Computed values

Q: What does DFT (PBEsol) give for AlB2PAs2 [Imm2, orthorhombic]?
A: The calculated band gap is 0.50 eV.

Task: estimate the HSE06 hybrid DFT result for a (010) slab of W4Mo4Cr [Fmmm, orthorhombic] (4.7 Å film).
Answer: calculated band gap 0.00 eV

Q: What does HSE06 hybrid DFT give for the (110) surface of Co2CuAl3 [P4/mmm] (8.0 Å film)?
A: The calculated band gap is 0.00 eV.

Task: estimate the DFT (PBEsol) result for the (001) surface of SrIr4Ga2Ge4 [I-42m] (8.9 Å film).
Answer: calculated band gap 0.00 eV